Computed values

crystal  space group  case  method  result
RuRh2Co  P4/mmm  (110) surface, 3.7 Å film  LDA  D(E) averaged from about 0.2 eV below to about 0.2 eV above EF 1.772 states/eV per atom; spin polarization P close to the Fermi level -24.94 %; largest on-site spin moment 1.700 μ_B
Y2Al  Pnma  (010) surface, 7.6 Å film  BEEF-vdW  D(E) averaged from about 0.2 eV below to about 0.2 eV above EF 1.313 states/eV per atom
W3Mo2(0001) surface  R-3m, #166  9.1 Å slab  WC  D(E) averaged from about 0.2 eV below to about 0.2 eV above EF 0.689 states/eV per atom
La3Pt3Ni  Imm2  -  HSE12s  D(E) averaged from about 0.2 eV below to about 0.2 eV above EF 0.585 states/eV per atom
La6ZnIn(1 0 0) surface  I4/mmm, #139  13.2 Å slab  SOGGA  D(E) averaged from about 0.2 eV below to about 0.2 eV above EF 1.271 states/eV per atom
YScInAl(1 1 0) surface  F-43m, #216  5.0 Å slab  PBEsol  D(E) averaged from about 0.2 eV below to about 0.2 eV above EF 0.949 states/eV per atom
YFeAl4  Pmma  (001) surface, 13.3 Å film  mBEEF  D(E) averaged from about 0.2 eV below to about 0.2 eV above EF 0.528 states/eV per atom
Sc4HfRu(1 1 0) surface  P4/mmm, #123  6.8 Å slab  r2SCAN  D(E) averaged from about 0.2 eV below to about 0.2 eV above EF 1.408 states/eV per atom
ScTiP(1 0 1) surface  P4/nmm, #129  13.1 Å slab  v2-sregTM  D(E) averaged from about 0.2 eV below to about 0.2 eV above EF 1.072 states/eV per atom
Ni5Ge  C2/m, #12  -  HSE06  D(E) averaged from about 0.2 eV below to about 0.2 eV above EF 0.287 states/eV per atom; spin polarization P close to the Fermi level -16.44 %; largest on-site spin moment 0.832 μ_B
TiNiAl2  -  (001) film, about 12 Å thick (on the ordered crystal's own axes), with Cu for the outermost Al  LDA  D(E) averaged from about 0.2 eV below to about 0.2 eV above EF 0.655 states/eV per atom
Ru4NiSi5  C2/m  (100) surface, 5.9 Å film  HISS  D(E) averaged from about 0.2 eV below to about 0.2 eV above EF 0.419 states/eV per atom